{"formula": "orthorhombic Ti5Ir6Al", "sg": "No. 71", "xc": "DFT (r2SCAN)", "density of states at the Fermi level [per eV per atom]": 0.52}
{"formula": "BaPdP2O7", "sg": "Pnma", "xc": "DFT (r2SCAN)", "n(Ba 5p) per atom summed over filled states": 5.9, "normalized first moment of the occupied Ba 5p projected density of states about the VBM [eV]": -12.11, "n(Pd 4d) per atom summed over filled states": 8.6, "normalized first moment of the occupied Pd 4d projected density of states about the VBM [eV]": -2.59, "n(P 3p) per atom summed over filled states": 1.1, "normalized first moment of the occupied P 3p projected density of states about the VBM [eV]": -7.08}